DFT results

formula; space group; method; remark; energy of mixing ΔE_mix (reference states: TiFe and TiCo, both in space group Pm-3m) [meV atom⁻¹]
cubic Ti-Fe-Co compound Ti4FeCo3; Im-3m; DFT (PBE); doubtful: it includes the strain energy of another functional's geometry; 1.615